Calculations on MoWSe$_{3}$S [P3m1] with GFN1-xTB (tight binding) yield a bulk modulus of 53 GPa. Calculations on Cd3Br5Cl [Cm] with PET-MAD-S 1.6+D3(BJ) (machine-learned potential) yield a bulk modulus of 21 GPa. With MACE-MPA-0 (machine-learned potential), we obtain for Al$_{3}$In$_{2}$As$_{3}$P$_{2}$ [Imm2] a bulk modulus of 75 GPa. With SevenNet-l3i5+D3(BJ) (machine-learned potential), we obtain for Rb$_{5}$Cs$_{3}$O$_{4}$ [Cm] a bulk modulus of 12 GPa. Calculations on Li$_{8}$SeS$_{3}$O$_{16}$ [P1] with SevenNet-0 (machine-learned potential) yield a bulk modulus of 37 GPa. With DFT-LDA, we obtain for SnGe [F$\bar{4}$3m] a bulk modulus of 56 GPa. With DFT (PBEsol), we obtain for SnGe2SiO8 [P-1] a bulk modulus of 233 GPa. With PET-OMat-S (machine-learned potential), we obtain for Fe2CoPt3Ni2 [R3m] a bulk modulus of 202 GPa. With PET-MAD-S 1.6 (machine-learned potential), we obtain for AlMg$_{4}$Sb [R$\bar{3}$m] a bulk modulus of 44 GPa. Calculations on GeCSi$_{10}$ [Cm] with PET-OMat-S (machine-learned potential) yield a bulk modulus of 90 GPa. With DFT (PBEsol), we obtain for Si$_{5}$GeN$_{8}$ [I$\bar{4}$] a bulk modulus of 250 GPa. With PET-MAD-S 1.6 (machine-learned potential), we obtain for Sn$_{4}$SiGe$_{5}$ [R3m] a bulk modulus of 52 GPa. Experiment gives InAs (F-43m) a bulk modulus of 57.9 GPa (zincblende). Calculations on zinc-blende indium monoarsenide [F$\bar{4}$3m] with PET-OMAD-S (machine-learned potential) yield a bulk modulus of 54 GPa. With PET-OMAD-S (machine-learned potential), we obtain for Zn$_{3}$HgS$_{2}$Se$_{2}$ [Cm] a bulk modulus of 65 GPa. Calculations on Mn$_{4}$ZrHf [P6$_{3}$mc] with SevenNet-0 (machine-learned potential) yield a bulk modulus of 170 GPa. Calculations on WTiCN [P3m1] with SevenNet-l3i5 (machine-learned potential) yield a bulk modulus of 379 GPa.